formula & space group & system & functional & typical distance from Pt to the nearest Pt [Å] & typical distance from Pt to the nearest Al [Å] & typical distance from Al to the nearest Al [Å] \\
\hline
AlPt & P2_13 & Pt lattice sites left vacant at random, concentration 12% on the platinum sublattice, 6.2 per 100 sites overall & PBEsol & 2.96 & 2.54 & 2.95 \\